Relaxed structures from a DFT study of Ga on P's site at the In core of the 30° Shockley partial in InP (F-43m)

They can include metastable forms and reference structures, such as a clean host or a free molecule. Learned potentials proposed many of the starting structures, and made any amorphous part.

The defect in the dipole's cell (GaIn288P287, charge +2), relaxed in r2SCAN:
576
Lattice="22.3452 -20.4671 0.9988 21.172 20.4671 -0.9253 0 0 16.707" pbc="T T T"
P 13.005 9.773 -0.4
In 15.43 10.627 -0.288
In 29.907 10.644 -0.33
P 15.453 13.194 -0.29
P 17.897 6.385 -0.221
P 25.144 6.374 -0.168
In 20.313 7.228 -0.179
In 27.541 7.236 -0.221
P 20.282 9.783 -0.214
P 27.511 9.784 -0.245
In 22.694 10.629 -0.202
P 22.693 13.185 -0.183
In 25.099 14.034 -0.209
In 17.873 14.056 -0.211
P 17.929 16.624 -0.154
P 22.813 2.966 -0.077
In 17.972 3.834 -0.14
In 25.209 3.823 -0.087
P 25.123 16.588 -0.139
In 20.363 17.476 -0.106
In 15.865 0.441 0.043
P 13.525 -0.479 0.139
P 27.774 -0.454 0.112
P 20.552 -0.43 0.062
In 22.955 0.415 0.067
In 30.122 0.473 0.086
P 25.572 -3.845 0.226
In 20.706 -2.981 0.182
In 13.547 -3.032 0.288
In 27.989 -3.011 0.275
P 30.52 -7.247 0.403
P 32.961 -3.769 0.401
In 11.173 -6.56 0.476
In 32.94 -6.366 0.492
P 11.224 -4.047 0.485
P 8.736 -7.284 0.617
In 6.341 -3.011 0.724
In 35.42 -2.997 0.738
P 6.387 -0.449 0.857
P 35.698 -0.415 1.044
P 42.87 -0.426 1.032
In 40.456 0.433 1.037
In 4.053 0.464 0.964
P 4.407 2.997 1.222
In 6.86 3.825 1.292
P 6.92 6.381 1.415
In 35.978 3.964 1.459
P 35.973 6.49 1.538
P 9.973 -0.638 1.621
In 33.549 0.664 1.642
In 9.359 7.19 1.618
P 11.895 2.916 1.715
In 11.793 10.648 1.668
P 33.566 3.155 1.751
In 14.305 3.819 1.85
P 14.246 6.375 1.769
In 31.136 7.315 1.765
P 16.651 9.785 1.811
P 31.13 9.849 1.755
In 28.787 3.863 1.948
P 21.527 6.376 1.919
P 28.757 6.409 1.873
In 16.669 7.225 1.854
In 23.934 7.226 1.919
P 23.902 9.779 1.887
In 19.068 10.638 1.868
In 26.307 10.63 1.852
P 19.081 13.199 1.879
P 26.301 13.183 1.868
In 21.498 14.048 1.908
P 19.192 2.973 1.971
P 26.418 2.968 2.015
In 21.6 3.823 2.001
P 21.551 16.608 1.977
In 23.966 17.469 1.969
In 12.243 0.407 2.14
P 19.518 -17.482 2.24
In 21.935 -16.619 2.208
P 16.959 -0.425 2.193
P 24.181 -0.444 2.168
P 31.389 -0.434 2.205
In 19.361 0.427 2.157
In 26.567 0.419 2.18
P 22.002 -14.06 2.311
In 24.422 -13.212 2.326
In 21.995 -6.389 2.343
P 21.931 -3.835 2.276
In 17.104 -2.976 2.301
In 24.342 -2.998 2.298
In 17.22 -13.164 2.369
P 24.444 -10.652 2.366
P 17.203 -10.618 2.411
In 19.616 -9.78 2.364
In 26.866 -9.814 2.418
P 19.583 -7.228 2.354
P 26.858 -7.249 2.395
In 14.752 -6.393 2.44
P 14.709 -3.84 2.403
P 29.246 -3.84 2.391
In 29.281 -6.413 2.474
In 9.957 -3.101 2.466
In 31.674 -3.007 2.451
P 31.724 -10.7 2.566
In 12.374 -9.8 2.56
P 12.355 -7.256 2.602
P 34.157 -7.238 2.607
In 7.53 -6.439 2.714
In 36.591 -6.414 2.788
P 7.555 -3.889 2.763
P 36.636 -3.838 2.845
In 7.82 0.426 2.787
In 39.084 -3.007 2.95
P 2.941 -0.437 3.06
P 39.285 -0.442 3.147
In 0.547 0.436 3.086
In 36.936 0.491 3.16
P 8.136 2.923 3.364
P 37.105 3.025 3.523
In 10.594 3.716 3.742
P 10.585 6.3 3.728
In 34.779 7.293 3.654
P 32.365 6.475 3.829
In 13.001 7.201 3.838
P 13.004 9.776 3.776
In 32.333 3.949 3.867
P 27.521 9.798 3.936
In 15.428 10.628 3.887
In 29.921 10.663 3.856
P 15.451 13.197 3.888
P 15.531 2.966 3.976
P 30 3 4.044
In 17.956 3.814 4.04
P 17.89 6.37 3.953
P 25.151 6.381 4.012
In 20.305 7.226 3.997
In 27.546 7.247 3.966
P 20.282 9.784 3.959
In 22.694 10.636 3.973
P 22.706 13.196 3.989
In 17.877 14.04 3.97
In 25.116 14.053 3.965
P 17.935 16.604 4.039
P 25.179 16.614 4.031
P 22.822 2.97 4.102
In 25.217 3.829 4.099
In 20.361 17.462 4.076
P 20.598 -0.435 4.237
In 15.665 0.423 4.242
P 23.123 -17.477 4.293
In 18.351 -16.598 4.342
In 25.548 -16.617 4.312
P 27.796 -0.457 4.283
In 22.991 0.421 4.25
In 30.149 0.466 4.276
P 25.624 -14.061 4.418
P 18.393 -14.044 4.446
In 20.808 -13.195 4.406
P 20.814 -10.638 4.45
P 23.21 -7.238 4.438
In 18.378 -6.388 4.445
P 18.32 -3.836 4.382
P 25.575 -3.845 4.402
In 20.721 -2.987 4.359
P 13.225 -0.435 4.366
In 28.05 -13.221 4.493
P 28.085 -10.658 4.517
In 16.002 -9.786 4.513
In 23.231 -9.797 4.45
P 15.973 -7.239 4.51
In 25.63 -6.406 4.472
In 13.473 -2.984 4.47
In 27.995 -3.015 4.46
P 13.597 -10.641 4.614
In 30.513 -9.822 4.635
P 30.522 -7.245 4.583
P 32.966 -3.777 4.589
In 32.945 -6.373 4.677
In 11.108 -6.35 4.663
P 11.054 -3.762 4.678
P 8.73 -7.256 4.798
In 6.425 -3.002 4.889
In 35.422 -3.013 4.942
P 6.725 -0.443 4.975
In 4.279 0.424 5.096
P 35.691 -0.436 5.225
P 42.861 -0.443 5.225
In 40.483 0.442 5.261
P 4.442 2.977 5.382
In 6.882 3.808 5.447
P 6.93 6.37 5.576
In 35.995 3.94 5.656
P 35.978 6.472 5.728
In 9.363 7.19 5.786
In 11.793 10.65 5.846
In 33.565 0.661 5.892
P 11.843 2.881 5.922
P 33.579 3.148 5.947
P 14.232 6.35 5.947
In 31.154 7.269 5.945
P 31.136 9.813 5.925
In 14.275 3.787 6.037
P 28.763 6.396 6.05
In 16.658 7.206 6.026
P 16.649 9.766 5.978
In 19.066 10.625 6.044
In 26.299 10.629 6.027
P 26.29 13.18 6.05
P 19.194 2.974 6.144
In 28.805 3.85 6.144
P 21.524 6.378 6.093
In 23.93 7.227 6.095
P 23.895 9.781 6.063
P 19.087 13.186 6.056
In 21.502 14.042 6.081
P 21.562 16.602 6.149
In 23.975 17.474 6.129
P 26.43 2.962 6.194
In 21.6 3.825 6.175
P 16.974 -0.435 6.29
In 19.368 0.426 6.292
P 19.514 -17.473 6.422
In 21.931 -16.61 6.387
P 24.204 -0.441 6.355
P 31.401 -0.447 6.386
In 26.603 0.414 6.373
P 21.999 -14.054 6.489
In 24.417 -13.202 6.504
P 24.442 -10.644 6.542
In 19.616 -9.782 6.545
P 19.583 -7.229 6.538
In 21.996 -6.39 6.523
P 14.708 -3.853 6.529
P 21.932 -3.834 6.459
In 17.101 -2.986 6.457
In 24.343 -2.996 6.476
In 17.22 -13.168 6.553
P 17.203 -10.621 6.597
In 26.866 -9.81 6.598
P 26.859 -7.247 6.572
In 14.755 -6.404 6.596
P 29.252 -3.841 6.572
In 12.104 0.399 6.56
P 31.726 -10.7 6.74
In 12.369 -9.81 6.695
P 12.355 -7.268 6.689
In 29.283 -6.412 6.656
In 31.686 -3.018 6.653
P 34.158 -7.238 6.792
In 7.518 -6.447 6.902
In 9.92 -3.099 6.906
In 36.592 -6.415 6.973
P 7.52 -3.902 6.984
P 36.642 -3.843 7.037
In 39.087 -3.006 7.135
P 3.001 -0.432 7.151
In 0.612 0.438 7.209
In 7.672 0.44 7.212
P 39.285 -0.44 7.336
In 36.92 0.484 7.378
P 8.087 2.957 7.564
P 9.928 -0.628 7.731
P 37.111 3.02 7.723
In 34.769 7.313 7.835
In 10.558 3.731 7.937
P 10.573 6.308 7.906
P 13.004 9.767 7.949
P 32.378 6.432 8.017
In 12.995 7.196 8.013
In 29.906 10.639 8.016
P 15.558 2.972 8.149
In 32.379 3.885 8.116
P 17.894 6.385 8.131
In 27.539 7.233 8.139
P 20.278 9.784 8.14
P 27.509 9.782 8.108
In 15.433 10.607 8.056
P 15.465 13.168 8.051
In 17.882 14.037 8.144
In 25.095 14.037 8.146
P 30.021 2.985 8.231
In 17.969 3.834 8.212
P 25.142 6.374 8.185
In 20.309 7.229 8.174
In 22.689 10.631 8.153
P 22.689 13.187 8.172
P 17.948 16.599 8.216
P 25.119 16.591 8.216
P 22.815 2.966 8.276
In 25.212 3.822 8.271
In 20.376 17.466 8.252
P 20.555 -0.43 8.413
In 15.861 0.44 8.396
In 22.96 0.414 8.417
P 23.141 -17.475 8.456
In 18.35 -16.599 8.533
In 25.565 -16.618 8.47
In 20.706 -2.982 8.534
P 13.522 -0.481 8.492
P 27.853 -0.446 8.467
In 30.241 0.456 8.507
P 25.631 -14.061 8.582
P 18.397 -14.045 8.627
In 20.81 -13.195 8.588
P 20.818 -10.64 8.627
In 23.233 -9.797 8.63
P 23.213 -7.24 8.614
In 18.365 -6.381 8.623
In 25.63 -6.404 8.649
P 18.298 -3.826 8.56
P 25.575 -3.843 8.575
In 13.546 -3.033 8.641
In 27.991 -3.006 8.635
In 28.061 -13.233 8.66
P 28.088 -10.667 8.691
In 15.988 -9.778 8.691
P 15.955 -7.226 8.69
P 13.573 -10.608 8.789
In 30.515 -9.826 8.812
P 30.526 -7.248 8.76
In 11.17 -6.56 8.828
P 11.222 -4.048 8.838
P 32.985 -3.767 8.782
In 32.947 -6.359 8.861
P 8.734 -7.288 8.966
In 6.337 -3.009 9.078
In 35.455 -2.962 9.139
P 6.383 -0.447 9.21
In 4.048 0.463 9.317
P 35.704 -0.409 9.415
P 42.964 -0.441 9.376
In 40.582 0.437 9.402
P 4.402 2.996 9.573
In 6.856 3.82 9.644
P 6.916 6.375 9.767
In 35.963 3.936 9.851
P 35.979 6.473 9.892
P 9.968 -0.638 9.974
In 9.355 7.181 9.97
In 11.788 10.632 10.02
P 11.892 2.915 10.068
P 14.244 6.373 10.121
In 31.143 7.299 10.091
P 31.131 9.837 10.092
P 33.602 3.041 10.183
In 14.303 3.817 10.203
P 28.763 6.395 10.219
In 16.666 7.222 10.208
P 16.648 9.78 10.165
P 23.899 9.781 10.24
In 19.065 10.633 10.225
In 26.304 10.632 10.203
P 19.08 13.193 10.242
P 26.298 13.185 10.22
P 19.189 2.975 10.323
In 28.809 3.844 10.317
P 21.524 6.377 10.272
In 23.931 7.226 10.272
In 21.495 14.045 10.267
P 21.55 16.604 10.342
In 23.964 17.468 10.328
P 26.429 2.964 10.364
In 21.597 3.824 10.352
P 16.957 -0.425 10.545
P 24.193 -0.444 10.511
In 12.24 0.405 10.493
In 19.359 0.427 10.507
In 26.586 0.412 10.515
P 19.541 -17.475 10.595
In 21.95 -16.614 10.559
P 21.931 -3.834 10.627
In 24.342 -2.997 10.648
P 31.476 -0.432 10.604
P 22.01 -14.057 10.664
In 17.219 -13.167 10.728
In 24.427 -13.212 10.678
P 24.443 -10.653 10.718
In 19.616 -9.78 10.717
P 26.851 -7.255 10.747
P 19.584 -7.228 10.706
In 21.996 -6.389 10.695
P 29.232 -3.851 10.741
In 17.104 -2.976 10.653
P 17.205 -10.619 10.764
In 26.863 -9.817 10.77
In 14.751 -6.394 10.791
In 29.273 -6.419 10.827
P 14.709 -3.841 10.755
In 9.955 -3.101 10.819
In 31.653 -3.001 10.82
P 31.719 -10.712 10.92
In 12.371 -9.799 10.911
In 33.825 0.565 10.89
P 12.353 -7.256 10.952
P 34.153 -7.263 10.964
In 36.595 -6.455 11.129
In 7.527 -6.438 11.062
P 7.552 -3.888 11.115
In 7.813 0.424 11.143
P 36.643 -3.914 11.198
In 39.069 -3.028 11.308
P 2.954 -0.44 11.424
P 39.444 -0.478 11.472
In 0.564 0.433 11.462
In 37.13 0.477 11.469
P 8.132 2.921 11.719
P 37.172 3.038 11.87
In 34.776 7.301 11.997
In 10.591 3.712 12.096
P 10.582 6.294 12.083
P 13.002 9.767 12.13
In 32.36 3.994 12.202
P 32.354 6.516 12.175
In 12.999 7.195 12.193
In 15.427 10.62 12.246
In 29.92 10.665 12.192
P 15.448 13.182 12.246
P 15.53 2.967 12.329
P 17.888 6.372 12.31
In 27.549 7.245 12.307
P 20.28 9.783 12.317
P 27.522 9.796 12.283
In 22.693 10.636 12.329
P 22.705 13.195 12.347
In 17.867 14.04 12.331
In 25.115 14.053 12.321
P 30.03 2.984 12.397
In 17.955 3.816 12.394
In 25.217 3.826 12.441
P 25.152 6.379 12.36
In 20.304 7.225 12.352
P 17.924 16.602 12.406
P 25.179 16.613 12.39
In 20.348 17.462 12.437
P 22.822 2.97 12.451
P 27.776 -0.457 12.633
P 20.597 -0.435 12.585
In 15.666 0.424 12.595
In 22.99 0.42 12.59
In 30.145 0.425 12.612
P 23.125 -17.479 12.65
In 18.38 -16.565 12.699
In 25.548 -16.623 12.668
P 18.321 -3.833 12.735
In 20.723 -2.986 12.711
P 13.225 -0.435 12.718
P 25.62 -14.068 12.772
P 18.416 -14.017 12.802
In 20.825 -13.18 12.761
In 28.044 -13.234 12.847
P 20.821 -10.627 12.803
In 23.237 -9.791 12.804
P 23.21 -7.235 12.791
In 18.38 -6.385 12.798
In 25.628 -6.406 12.825
P 25.568 -3.847 12.754
In 13.474 -2.983 12.822
In 27.985 -3.013 12.808
P 28.07 -10.675 12.871
In 16.004 -9.78 12.864
P 30.488 -7.285 12.935
P 15.975 -7.234 12.862
P 32.9 -3.866 12.929
P 13.6 -10.633 12.963
In 30.496 -9.851 12.989
In 32.904 -6.425 13.027
In 11.109 -6.348 13.014
P 11.054 -3.761 13.03
P 8.73 -7.254 13.144
In 6.425 -3.004 13.246
In 35.331 -3.019 13.223
Ga 35.581 -0.473 13.285
P 6.723 -0.444 13.336
In 4.275 0.421 13.465
P 42.866 -0.445 13.599
In 40.482 0.433 13.645
P 4.44 2.974 13.742
In 6.88 3.804 13.803
P 6.928 6.366 13.932
In 35.992 3.95 13.984
In 33.519 0.738 14.126
P 35.983 6.487 14.068
In 9.361 7.184 14.141
In 11.791 10.641 14.201
P 11.843 2.881 14.276
P 33.554 3.235 14.313
P 14.231 6.351 14.304
In 31.135 7.311 14.277
P 16.646 9.771 14.343
P 31.129 9.848 14.273
In 14.276 3.788 14.392
P 21.527 6.377 14.446
P 28.759 6.401 14.395
In 16.657 7.21 14.385
In 23.934 7.225 14.445
P 23.899 9.778 14.415
In 19.064 10.628 14.402
In 26.304 10.627 14.377
P 19.083 13.19 14.415
P 26.294 13.178 14.402
In 21.499 14.044 14.439
P 19.195 2.975 14.497
P 26.424 2.967 14.541
In 21.602 3.824 14.525
In 28.803 3.85 14.461
P 21.558 16.603 14.508
In 23.971 17.474 14.487
P 16.976 -0.433 14.643
In 19.371 0.426 14.643
In 21.936 -16.612 14.748
P 24.18 -0.444 14.704
In 26.57 0.418 14.704
P 19.525 -17.475 14.779
P 22.004 -14.054 14.845
P 21.93 -3.834 14.814
In 17.103 -2.983 14.81
In 24.341 -2.997 14.829
P 31.371 -0.412 14.764
In 17.222 -13.155 14.901
In 24.419 -13.202 14.859
P 17.206 -10.609 14.949
P 24.442 -10.645 14.896
In 19.619 -9.776 14.898
P 19.584 -7.224 14.891
P 26.854 -7.248 14.926
In 14.757 -6.4 14.949
In 21.996 -6.389 14.877
P 14.71 -3.849 14.882
P 29.243 -3.839 14.921
In 12.107 0.399 14.914
In 12.372 -9.803 15.044
In 26.864 -9.811 14.952
P 12.357 -7.261 15.041
In 29.276 -6.41 15.004
In 31.671 -2.98 14.965
P 31.722 -10.709 15.095
P 34.152 -7.252 15.139
In 7.523 -6.451 15.254
In 36.583 -6.409 15.321
P 7.524 -3.906 15.337
P 36.608 -3.847 15.347
In 9.923 -3.1 15.26
In 39.037 -2.982 15.475
P 2.984 -0.431 15.519
In 36.74 0.569 15.546
In 0.588 0.434 15.59
In 7.676 0.44 15.568
P 39.149 -0.407 15.663
P 8.09 2.957 15.921
P 9.931 -0.629 16.085
P 37.112 3.056 16.068
In 34.773 7.327 16.171
In 10.561 3.733 16.292
P 10.575 6.31 16.262
In 32.321 4.008 16.395
P 32.354 6.528 16.368
In 12.997 7.2 16.37
P 15.561 2.973 16.503
P 30 3.014 16.575
P 23.139 -17.479 16.821
In 25.563 -16.619 16.829
In 18.354 -16.587 16.875
P 25.63 -14.062 16.94
In 20.812 -13.191 16.939
P 18.299 -3.824 16.914
P 18.399 -14.034 16.976
In 28.059 -13.233 17.015
P 28.086 -10.666 17.045
P 20.819 -10.636 16.981
In 15.991 -9.77 17.043
In 23.234 -9.796 16.984
P 15.956 -7.22 17.044
P 23.212 -7.239 16.969
In 18.367 -6.378 16.977
In 25.629 -6.405 17.003
P 13.576 -10.596 17.142
In 30.513 -9.826 17.163
